Computed values

crystal; symmetry; system; functional; remark; result
MgCd2Te3 (magnesium cadmium telluride); #9; -; r²SCAN+rVV10; -; "largest squared coupling factor of the longitudinal thickness mode 0.3 %; piezoelectric charge coefficient d_33 along the direction of its maximum 3.5 pC/N; largest e_33 over all crystal orientations 0.13 C/m2; maximum e31,f 0.13 C/m2; highest longitudinal piezoelectric g constant 43.1 mV m/N; (e31,f²/ε)_max 0.2 GPa"
YAlTeO6; P-31c; (10-12) surface; r2SCAN; -; surface energy σ 1.34 J/m^2
Cd3Ti2O7 (cadmium titanium oxide); #36; -; r2SCAN; -; lattice thermal conductivity along the most conductive direction at 300 K (BTE, r2SCAN) 2.63 W/m·K
tetragonal Y2Ge2O7; -; -; HSE06; -; theoretical direct gap E_g^dir 5.82 eV
α-SrGeO3; -; -; r²SCANh; without LO-TO splitting; ω_max(Γ) 910 cm^-1
Cd4GeSe6; Cc; -; perturbation theory (r²SCAN); -; optical dielectric constant (AMSET input) 6.8
HgZn2Te3 (mercury zinc telluride); #44; -; r2SCAN; -; net magnetic moment μ 0.00 μ_B/atom
Lu-Ag-Sn compound LuAgSn; #189; -; r2SCAN; -; cell volume per atom 22.5 Å^3/atom
BaDy2CoO5 (barium dysprosium cobalt oxide); #71; -; r²SCAN+U; -; B_0 145 GPa
BaGa2As2 (barium gallium arsenide); #10; -; r2SCAN; -; theoretical electronic band gap 0.26 eV
2H-MoTe2; P63/mmc; -; rev-vdW-DF2; -; net magnetic moment μ 0.00 μ_B/atom
V2PtC; P63/mmc; (10-12) surface; r2SCAN; -; workfunction 4.05 eV
Sc2(TeO3)3; #14; gap: HSE06, wavelength: 365, pitch: 164, height: 229; Meep, on r²SCAN with the gap of HSE06; -; metalens zone efficiency at 365 nm 50.2 %
AlSnF5 (aluminum tin fluoride); #71; -; r²SCAN+rVV10; -; "density 3.89 g/cm^3; energy relative to the most stable decomposition products 103 meV atom⁻¹; cohesive energy E_c 4.82 eV atom⁻¹"
MgSiN2; #33; temperature: 300; Boltzmann equation in PET-MAD, on a structure that the potential relaxed and DFT didn't; -; "relative coherence contribution to the lattice thermal conductivity at 300 K (BTE, machine-learned potential) 1.00 %; four-phonon scattering rate normalized to the total rate for heat-carrying phonons at 300 K (BTE with MLP force constants) 2.0 %; Λ_50 at 300 K (phonon BTE, MLIP) 179.7 nm; aa component of the lattice thermal conductivity tensor at 300 K (phonon Boltzmann equation, ML interatomic potential) 46.27 W/m·K; MLIP-BTE κ_l ∥ b at 300 K 49.75 W/m·K; lattice contribution to the c-axis thermal conductivity at 300 K from Boltzmann transport theory with a machine learning potential (MLP) 49.44 W/m·K"
MgCoO2; P4/mmm; temperature: 300; Boltzmann equation in r²SCAN+U; without scattering by spins; "isotropically averaged lattice contribution to the thermal conductivity at 300 K (DFT+U, r2SCAN functional) 28.3 W/m·K; lattice thermal conductivity along the least conductive direction at 300 K (BTE, r2SCAN+U) 25.19 W/m·K; lattice thermal conductivity anisotropy κ_max/κ_min at 300 K (r2SCAN+U, BTE) 1.28"